O4 Sr1 Ti2 (Cmcm) by the learned potential PET-MAD, at its own relaxed structure and not DFT's -> MLIP-relaxed volume 11.38 Å³/atom, E_f (MLIP energies, MLIP-relaxed geometries) -3.198 eV per atom, ΔE_MLIP vs. competing phases (all phases MLIP-relaxed) 93 meV/atom
As6 Ca3 Mn6 Ni1 (R-3) by the learned potential PET-OMATPES, at its own relaxed structure and not DFT's -> MLIP-relaxed volume 20.67 Å³/atom, E_f (MLIP energies, MLIP-relaxed geometries) -0.741 eV per atom, ΔE_MLIP vs. competing phases (all phases MLIP-relaxed) 65 meV/atom
KPa(BO3)2 (R-3) by r2SCAN+rVV10 -> magnetic moment per atom 0.00 μB per atom
Hf1 Mg1 Sn1 (P63/mmc) by r²SCAN -> maximum on-site magnetic moment 0.47 Bohr magnetons, volume magnetization μ0M 0.16 T, absolute spin polarisation at the Fermi level 39 %, E(lowest non-FM order) − E(FM) 32.5 meV per magnetic atom
RbSbTe2 (C2/c) by r2SCAN+rVV10 -> ΔHf -0.58 eV per atom
Br6 Co1 Ru1 (C2) by r2SCAN+U -> calculated density 4.60 g/cm³, formation energy ΔEcp relative to the most competing phases -11 meV/atom
F2 Lu2 O4 Th1 (P-3m1), element: Th by PBEsol, harmonic -> lowest zone-centre optic phonon wavenumber calculated with PBEsol (negative when imaginary) 72 cm⁻¹, highest Γ-point phonon frequency without LO-TO splitting (PBEsol) 563 cm⁻¹, lowest phonon frequency at cell-doubling q-points (PBEsol, negative if imaginary) 41 cm⁻¹, PBEsol minimum phonon frequency ω_min (negative if imaginary, otherwise set to 0) 0 cm⁻¹, PBEsol highest phonon frequency ω_max 601 cm⁻¹, PBEsol mean phonon frequency ⟨ω⟩ 288 cm⁻¹
Hg1 K1 O3 Sc1 (P-1) by r²SCAN -> compression modulus 55 GPa